Computed values

compound & space group & system & functional & remark & result \\
\hline
NaBaP & P4/nmm & - & HSE06 & - & calculated band-gap energy 1.1 eV \\
ordered Mg$_{0.5}$Cd$_{0.25}$Zn$_{0.25}$Te & P$\bar{4}$m2 & under an applied pressure of 1.5 GPa & PBEsol & - & static relative permittivity 9 \\
Mg2LaZnP3 & P63/mmc & - & BEEF-vdW & - & min. optical phonon freq. at Γ (imag. as negative) -37.82 cm-1 \\
Ti$_{4}$GaSn & P$\bar{6}$m2 & - & optB86b-vdW & - & DOS near E$_{F}$ (about ±0.2 eV) 1.039 states/eV per atom \\
Ta2Co & I4/mcm & - & BEEF-vdW & without LO-TO splitting & highest Γ-point phonon frequency 323 cm-1 \\
WPdNi$_{4}$ & F$\bar{4}$3m & - & PBEsol & - & min. optical phonon freq. at Γ (imag. as negative) 104.0 cm-1 \\
In2Te3 & R-3c & on the lattice of Sc2Te3 & r2SCAN & - & DOS near E$_{F}$ (about ±0.2 eV) 0.080 states/eV per atom \\
MgCd2C3N6 & C2/m & - & PET-OMAD-S (machine-learned potential) & - & isotropic aggregate V$_{S}$ 2.452 km s⁻¹; Θ$_{D}$ (elastic) 357.2 K \\